Calculated properties

Calculations on erbium on the gallium site (Er<sub>Ga</sub>) in cubic gallium antimonide (neutral, Er relaxed off the site, like an interstitial beside a vacancy) with r2SCAN meta-GGA yield an Er off-site displacement Δr of 2.27 Å.